compound	case	functional	remark	energy referenced to the polar Pca21 structure [meV per formula unit]
monoclinic (P21/c) Hf0.5Zr0.5O2 with Ti on 6.25% of the cation sites	stress-free, one quasi-random Hf15Zr15Ti2O64 cell	LDA	not checked against measurements	-48.1